r2SCAN's bands fitted to HSE06's (with spin-orbit coupling) gives MgSiAsP [Cc, No. 9] (temperature: 600, bands: hse06, carriers: electrons, doping: 19) a band gap used in the calculation (HSE06 with spin-orbit coupling) of 1.85 eV.

HSE06 hybrid DFT gives Sc₂SeS₂ [Immm, No. 71] a theoretical minimum vertical gap between the valence and conduction bands of 2.54 eV.

HSE06 hybrid DFT predicts that orthorhombic distrontium silicide [Pnma, No. 62] has a theoretical minimum vertical gap between the valence and conduction bands of 0.82 eV and a theoretical band gap with SOC of 0.82 eV.

r2SCAN+U gives FeB₂O₄ [P1̄, No. 2] a theoretical bandgap energy of 3.3 eV.

r2SCAN+rVV10 gives La4Sb3S [R-3m] a bulk modulus of 63 GPa.

r2SCAN meta-GGA predicts that Ti₂NiBe₃ [R3̄m, No. 166] has a net magnetization of 0.3 μB/atom.

r2SCAN+U gives PdVO₃ [P1̄, No. 2] an atomic volume of 11 A^3/atom.

r2SCAN+U gives Mg₂Ge₃O₈ [P6₃mc, No. 186] an atomic volume of 10 A^3/atom.

r2SCAN+rVV10 gives CdBi₂ [P3̄m1, No. 164] a heat of formation of 0.1 eV per atom.

r2SCAN meta-GGA predicts that NaScTe₂ [R3̄m, No. 166] has a κ_lat along the a axis at 300 K from the phonon Boltzmann equation in r2SCAN of 3.32 W m-1 K-1, a b-axis lattice thermal conductivity at 300 K from the Boltzmann transport equation with r2SCAN of 3.32 W m-1 K-1, a κL,c(300 K) from DFT (r2SCAN) + phonon BTE of 1.41 W m-1 K-1, a phonon MFP at 50% of cumulative κL at 300 K from the Boltzmann transport equation with r2SCAN of 13.7 nm, an isotropic average of the lattice thermal conductivity tensor at 300 K without isotopic disorder (phonon Boltzmann equation, r2SCAN meta-GGA) of 2.72 W m-1 K-1 and a Γ_4ph/Γ_total of heat-carrying phonons at 300 K (r2SCAN, BTE) of 12.3 %.

r2SCAN meta-GGA predicts that a (110) slab of ordered AgAlSe₀.₅S₁.₅ [C2, No. 5] has a specific surface energy of 0.5 J m⁻².

HSE06 hybrid DFT gives KCuZrTe₃ [P2₁/m, No. 11] a theoretical minimum vertical gap between the valence and conduction bands of 0.59 eV.